We ran WC on YCu3Ge (P4mm) and found that its electronic density of states near the Fermi level (within about 0.2 eV) is 0.490 states/eV per atom.

We ran BLYP on La2NiZnSi2 (Pmm2) and found that its theoretical energy gap is 0.0 eV.